Compound & Case & Functional & Remark & Initial-state contribution to the In 1s binding energy shift from the average over In atoms in the defect-free film [eV] & Initial-state chemical shift of the In 1s XPS binding energy from the same atom's defect-free value [eV] \\
\hline
InGaZnO₄ (amorphous, low density, 5.53 g/cm³) & In atom (with a share of the trapped electrons; neighbours O at 2.14, 2.18, 2.18 and 2.59 Å; nearest metal Zn at 2.64 Å; 2.88 Å from the defect) at an O vacancy holding one H (charge -1; as H on metal; the missing O was bonded to 1 Ga and 2 Zn; nearest metals Ga at 1.8 Å, Zn at 2.1 Å, Zn at 2.6 Å, In at 2.9 Å and Ga at 3.1 Å) & DFT (r2SCAN) & not checked against measurements; a learned potential made the glass; the structure isn't a minimum in HSE06; it may ionize in a larger cell; metals trap two of the electrons, and in HSE06 such forms are almost never as stable as charge +1; includes a lasting rearrangement of the glass; without the cell's charged background, about 0.2 eV higher per unit of positive charge; with the core hole its sign may differ & -0.06 & 0.03 \\